Calculated properties

Compound	Space group	Functional	Remark	Result
NiSrO<sub>3</sub>	P6<sub>3</sub>mc, no. 186	DFT (PBEsol)	-	bulk modulus B 83 GPa
Li3ClI2	Imm2	WC	without LO-TO splitting	highest phonon wavenumber at q = 0 (without LO–TO splitting) 386 1/cm